DFT results

•N≡Ga2Al dangling bond with an added F, near the interface of Si3N4 on polar-face Al0.25Ga0.75N, 1.1 Å inside Al0.25Ga0.75N from interface 2, Si3N4/Al0.25Ga0.75N on the (000-1) N face; HISS (remark: one site in one model; shallow levels aren't counted; a lower structure may be missing; the passivant doesn't stay bonded at the defect; the defect moves or rebonds away from this site; the carrier is trapped on other atoms nearby); equilibrium trap charge state with the Fermi level at Ev of Al0.25Ga0.75N: 4 e; stable charge state for the Fermi level at the Al0.25Ga0.75N conduction band minimum: -2 e
amorphous SiO2 with 1.4 × 10¹⁴ free OH groups/cm², etch step (*O)3Si(OH) + HF(g) + HF(g) → (*O)2SiF(OH) + *OH + HF(g) (HF breaking the Si-O back bond, with a second HF as the proton's relay), at the Si atom initially coordinated to four O atoms at 1.62, 1.63, 1.65 and 1.66 Å, breaking the 1.66 Å bond, 1.45 nm² supercell; RPBE//r2SCAN+rVV10 (remark: r2SCAN+rVV10 missed its lab check on barriers; a higher saddle may lie on the way; one patch of a glass that a learned potential made; one site of one small amorphous model; the barrier may be largely the molecule's release from another site; the surface is metastable, as it has a lower form); E(TS) − E(adsorbed reactants): 0.91 eV
substitutional Li on the Ta site in amorphous TaC, site average; PBEsol on r2SCAN geometries (remark: not checked against measurements; a learned potential made the glass); substitutional defect formation energy (bulk Li and bulk Ta reservoirs): 1.79 eV
amorphous In-Ga-Zn-O (In:Ga:Zn = 1:1:2), O atom (bonded to 1 In, 2 Ga and 1 Zn; 3.14 Å from the defect) at interstitial H (charge -1; as H on metal; nearest metals Zn at 1.7 Å, Ga at 1.7 Å, Zn at 2.6 Å, Ga at 3.2 Å and In at 3.3 Å); HSE06 on r2SCAN geometries (remark: such values missed their lab check; a learned potential made the glass; usually not the lowest form at this charge; includes a lasting rearrangement of the glass); ¹⁷O quadrupolar coupling constant C_Q: 2.79 MHz
gaseous Co(CO)2(NO)(py)⁺, doublet, cation of: dicarbonyl(nitrosyl)(pyridine)cobalt; ωB97X-D3(BJ); Hirshfeld α − β electron population per carbonyl ligand: 0.01; NO Hirshfeld spin population: -0.83; Hirshfeld spin density on the pyridine ligand: 0.05
a-SiO2-coated a-InGaZnO4 (model structure 2), O atom (bonded to 2 Si at 1.72 to 1.73 Å and 1 In at 2.19 Å; 4.6 Å from the defect's centre; 0.3 Å into the amorphous SiO2 from the interface) at an O vacancy (charge +2; 2.9 Å into the amorphous SiO2 from the interface) in a stack; PBEsol ΔSCF on HSE06 geometries (remark: atoms' shifts narrowly missed their lab check; one small model of the interface; includes a wider rearrangement of the stack; atoms move off their sites); ΔEB^final(O 1s), screening term only, vs. the same atom without the defect: 0.22 eV
amorphous Ga-Zn-O with Ga:Zn = 5:1, Ga atom (bonded to 5 O; 3.27 Å from the defect) (the higher in shift of 2 such) at an O vacancy (charge 0; the missing O was bonded to 3 Ga; nearest metals Ga at 1.5 Å, Ga at 1.5 Å, Ga at 2.4 Å, Ga at 2.9 Å and Ga at 3.3 Å); r2SCAN meta-GGA (remark: not checked against measurements; a learned potential made the glass; with the core hole its sign may differ); Ga 1s binding energy shift in the initial-state approximation, relative to the Ga mean in the pristine film: 0.15 eV; defect-induced initial-state shift in the Ga 1s binding energy of the same atom: 0.09 eV
a single Os adatom on diamond(111), with one H on each top C atom; r2SCAN+rVV10 (remark: this method missed its lab check on metal adatoms; the adatom is metastable, as it's lower once it enters or rearranges the surface; it has partly or wholly broken a bond of the surface); adsorption energy relative to the free atom (negative = bound): -1.573 eV
SrTiO3 in Pm-3m, cleavage on the (110) plane, cubic perovskite structure, a cut that shares one atomic plane's atoms between the two sides, with O outermost on both sides; HSE06 on r2SCAN geometries (remark: not checked against measurements; in r2SCAN the structure is unstable, or nearly so, even before it's strained; may depend on the slab's thickness); relaxed W_sep (1×1 cell, total for the two surfaces): 2.26 J/m²
polar orthorhombic (Pca21) HfO2 with Y on 6.25% of the cation sites and P on 6.25% of the cation sites, stress-free, one quasi-random Hf28Y2P2O64 cell, uniform polarization reversal with oxygen crossing the cation planes, through Pbcm; HSE06 on r2SCAN+rVV10 geometries (remark: not checked against measurements); energy barrier for polarization reversal: 223.2 meV per formula unit
MgO in Fm-3m, As on Mg's site, neutral, 1 unpaired electron, 1e20 defects/cm³; r2SCAN + T-matrix and Boltzmann transport (remark: this method missed its lab check; leaves out scattering by the defect's spin or reorientation); mean defect scattering rate of 2 THz phonons: 2.6 ns⁻¹; mean defect scattering rate of 3 THz phonons: 290 ns⁻¹; mean defect scattering rate of 4 THz phonons: 55 ns⁻¹; mean defect scattering rate of 6 THz phonons: 140 ns⁻¹; mean defect scattering rate of 8 THz phonons: 130 ns⁻¹; mean defect scattering rate of 12 THz phonons: 170 ns⁻¹
β-Si3N4(0001) with 6.0 NH2 and 6.0 NH per nm², etch step (*N)SiF3 + COF2(g) → *N(COF) + SiF4(g) (COF2 breaking the last Si-N back bond; once the site has reacted with 2 HF; the site also has a dative bond), 1.50 nm² cell; RPBE//r2SCAN+rVV10 (remark: not checked against measurements; the reference surface relaxed to a lower form); adsorption energy ΔE_ads of the unreacted species (more negative = more strongly bound): 0.08 eV; ΔE on going from isolated reactants to isolated products at the preferred site among those tested: -1.42 eV
vacant oxygen site near the boundary between amorphous Al2O3 and the (-201) face of β-phase Ga2O3, z = 5.0 Å into amorphous Al2O3, with z = 0 at interface 1; r2SCAN meta-GGA (remark: one site in one model; one charge is only metastable; a lower structure may be missing; the same calculation in HSE06 missed its lab check); (+2/+1) CTL referenced to the VBM of β-Ga2O3: 4.10 eV; (+2/0) CTL referenced to the VBM of β-Ga2O3: 3.70 eV
rutile TiO2 in P42/mnm, Pd on Ti's site, net spin 1 μB at charge +1 and 0 μB at charge 0; HISS (remark: the same atoms are lower as another defect; depends on the cell's size; the host also self-traps holes; such values missed their lab check); vertical excitation energy from the VBM to the defect level, initial charge state +1: 1.96 eV
dissociation of adsorbed Si3H8 into adsorbed SiH3SiHSiH3 and H on PF3-precovered Ni/Si-terminated NiSi(111) (2.6 PF3/nm²), supercell area of 1.16 nm²; rev-vdW-DF2 (remark: this method missed its lab check on clean surfaces' barriers; an adsorbed state may be short-lived); activation energy from the adsorbed reactant: 0.22 eV
amorphous In-Ga-Zn oxide (In:Ga:Zn = 3:2:1), In atom (neighbours O at 2.05, 2.16, 2.19, 2.21, 2.36 and 2.60 Å; nearest metal Zn at 3.18 Å; 4.51 Å from the defect) at an O vacancy with one H 3.1 Å away (charge 0; as H on metal; the missing O was bonded to 2 In and 2 Ga; the metals nearest to the vacant site are Zn at 2.2 Å, In at 2.2 Å, In at 2.3 Å, In at 2.5 Å and Ga at 3.6 Å); HSE06 on r2SCAN geometries (remark: a learned potential made the glass; it may ionize in a larger cell; this form is never the stable one in HSE06); s-projected atomic spin population (PAW sphere): 0.011 electrons; l = 1 projected spin population in the atom's PAW augmentation sphere: 0.002 electrons; d contribution to the atomic spin moment inside the PAW sphere: 0.000 electrons
hydroxylated wurtzite ZnO(0001), with 5.6 bridging OH per nm², surface Zn atom (bonded to 4 O; 1.3 Å below the adsorbate-free surface's top heavy atom; one of 2 alike) beside intact adsorbed N2H4, coverage 0.92 per nm²; r2SCAN+rVV10 (remark: the slab has an unscreened polarization field; a bond of the surface opens); smallest bond length d(Zn–O): 1.96 angstrom; length of the longest zinc–oxygen bond: 2.06 angstrom
InGaZnO4 in a low-density amorphous state at 5.24 g/cm³, O atom (bonded to 1 In, 2 Ga and 1 Zn; 3.77 Å from the defect) at interstitial H (charge -1; as a hydroxyl; nearest metals Zn at 2.6 Å, In at 2.7 Å, Ga at 3.4 Å, Ga at 3.5 Å and Zn at 3.6 Å); HSE06 on r2SCAN geometries (remark: such values missed their lab check; a learned potential made the glass; metals trap two of the electrons, and in HSE06 such forms are almost never as stable as charge +1; includes a lasting rearrangement of the glass); ¹⁷O quadrupolar coupling constant C_Q: -3.57 MHz
the gas-phase dissociation Mo(CO)5(thf) → Mo(CO)5 + THF, thf: tetrahydrofuran; PBE0-D3(BJ)//ωB97X-D3(BJ) (remark: not checked against measurements); bond dissociation energy (BDE) at 0 K: 1.07 eV
O vacancy near the interface of amorphous Al2O3 on monolayer WSe2, within a-Al2O3, 4.8 Å beyond interface 1, first shell of 3 Al; TASK (remark: one site in one model; includes a wider rearrangement of the stack; a lower structure may be missing; the same calculation in HSE06 missed its lab check); effective correlation energy U_eff at charge state +1: -1.28 eV
Al3Ni2 in P-3m1, vacancy-mediated migration of iridium, substituting for Al, as a complex with a vacant Al site; r2SCAN meta-GGA (remark: this method missed its lab check); diffusion activation energy at constant vacancy concentration: 1.18 eV
O vacancy near the interface of monoclinic-phase ZrO2(001) on an amorphous SiO2 layer, 6.2 Å into the amorphous SiO2 from interface 2, at a site bonded to 2 Si, Fermi level at the VBM of monoclinic ZrO2, against O2 molecules; HISS (remark: one site in one model; includes a wider rearrangement of the stack; not converged with the cell's size; not checked against measurements); ΔHf (q = +2): -0.78 eV
ordered Ga0.75Al0.25P in P-43m, Pd(Al) center, alloy with ordered site occupancies; DD-RSH-CAM; max. stable charge state q: 1 e
monoclinic ZrO2(010) between TiN(001) electrodes, Ti atom (bonded to 5 N at 2.05 to 2.16 Å; 2.1 Å from the defect's centre; in the electrode's outer plane) at an O vacancy (2.0 Å into the monoclinic ZrO2(010) from the electrode's outer plane) in a stack; PBEsol ΔSCF on r2SCAN geometries (remark: atoms' shifts narrowly missed their lab check; one small model of the interface; the stack has a lower, rebuilt form; the stack's own moments are left out); Ti 2p3/2 BE (vs. EF, calibrated to one measured line): 455.22 eV; shift in the titanium 2p binding energy from its average in the interior of the electrode in the structure without the defect: -0.34 eV; initial-state contribution to the Ti 2p core-level shift relative to the mean line position inside the electrode without the defect: -0.40 eV; final-state (FS) part of the titanium 2p photoemission shift from the average line inside the electrode before the defect is introduced: 0.06 eV
amorphous SiO2 with one OH group per six Si atoms (Si36O75H6 model), one Cl2 molecule, at rest in the deepest energy well of a single cell, centered 2.95 Å from the closest atom of the undisturbed matrix, with a closest contact of 2.91 Å between Cl and O; r2SCAN+rVV10 (remark: the glass is a bond-switching model); rigid-host harmonic ω_max of the guest: 550 cm-1; 2nd highest harmonic frequency of the guest (host atoms fixed): 160 cm-1; 3rd highest harmonic vibrational wavenumber of the guest in the rigid glass: 130 cm-1; 4th highest harmonic vibrational wavenumber of the guest in the rigid glass: 90 cm-1; 5th highest harmonic vibrational wavenumber of the guest in the rigid glass: 80 cm-1; 6th highest harmonic vibrational wavenumber of the guest in the rigid glass: 60 cm-1
hydroxyl-covered α-Al2O3(1-102) bearing 4.1 bridging and 4.1 terminal OH per nm², surface O atom (bonded to 2 H and Al; donating an H bond to F, donating an H bond to O; 0.1 Å above the adsorbate-free surface's top heavy atom) beside reacted HF (split into F (on Al) and H (on O)), adsorption density 0.82 nm⁻²; r2SCAN ΔSCF on r2SCAN+rVV10 geometries (remark: its lab check passed, but had no case like this; other products may be lower); O 1s core-level binding energy (CLBE, from the surface's pre-adsorption vacuum level, aligned to one measured peak): 538.46 eV; EB(O 1s) − EB(substrate O 1s): 2.64 eV; initial-state contribution to the substrate-referenced oxygen 1s binding-energy shift: 1.43 eV; final-state contribution to the O 1s core-level shift relative to the substrate peak: 1.21 eV
the gas-phase reaction Pt(C5Me5)2 → Pt(C5Me5) + C5Me5; a collision-limit estimate on r2SCAN-D4//PBE0-D3(BJ) (remark: not checked against measurements); maximum possible log10 k∞ at 200 °C, k∞ in s⁻¹: -12.1; maximum possible log10 k∞ at 300 °C, k∞ in s⁻¹: -6.4; maximum possible log10 k∞ at 400 °C, k∞ in s⁻¹: -2.3
(100)-oriented Si slab with a 2×1 reconstruction and every dimer atom singly terminated by F, one impact of a neutral 75 eV Ar atom, perpendicular impact 0.1 Å from the topmost atom (F), trajectory 0.11 Å from F at +1.5 Å relative to the top and 0.60 Å from Si at the top, substrate T = 0 K, depth referenced to the highest host atom, negative values above it; r2SCAN molecular dynamics (remark: the slab is thin for this impact; one trajectory, not a mean); projectile depth position (t = 0.7 fs): -4.74 angstrom; projectile depth position (t = 4.1 fs): -4.09 angstrom; projectile depth position (t = 7.5 fs): -3.44 angstrom; projectile depth position (t = 11.1 fs): -2.79 angstrom; projectile depth position (t = 14.5 fs): -2.30 angstrom; projectile depth position (t = 16.4 fs): -2.11 angstrom
a regular As-As bond with added 2 F near the interface of Al2O3 on As-terminated GaAs(001), 1.0 Å into the GaAs from interface 1, the upper As-terminated (001) face of GaAs against Al2O3; HSE06 hybrid DFT (remark: one site in one model; the passivant doesn't stay bonded at the defect; the defect moves or rebonds away from this site); total spin moment in charge state -1: 1 μ_B; largest atomic Hirshfeld spin population, on As, charge state -1: 0.56 μ_B
hydroxylated m-HfO2(-111) with 2.3 terminal and 2.3 bridging OH groups per nm², reaction CoCp(CO)2 → Co(C5H5)(CO)* + CO (neutral ligand's displacement), 1.31 nm² supercell; HSE06-D3(BJ)//r2SCAN+rVV10 (remark: not checked against measurements; a spin crossing wasn't calculated; the barrier may be largely the molecule's release from another site); maximum uphill energy along the full pathway through desorption, from any state to any later one: 1.57 eV
extra Rh atom in organosilicate glass (SiCOH) whose bridges are one-quarter CH2, q = -1, average of the lowest-energy sites of the cells; r2SCAN meta-GGA (remark: the glass is a bond-switching model); net Bader charge of Rh: -0.21 e; total spin moment M_tot: 0.0 μ_B
an extra La atom in amorphous MgSiO3, charge +3, Fermi level at mid-gap, mean over cells' lowest sites; PBEsol on r2SCAN geometries (remark: not checked against measurements; a learned potential made the glass); E_sol (ref. bulk La): -4.41 eV; solution energy relative to a free lanthanum atom: -9.15 eV